First-principles data

Within HSE06-D3(BJ)//r2SCAN+rVV10, H2 adsorbed on amorphous SiO2 (4.1 OH per nm²) that has undergone O-H* + MoOF4 → O-MoOF3* + HF (A = 1.45 nm² per cell) (remark: not checked against measurements; one patch of a glass that a learned potential made; the slab has a lower form) is found to have a molecular adsorption energy, E(surface + molecule) − E(surface) − E(molecule) of -0.12 eV.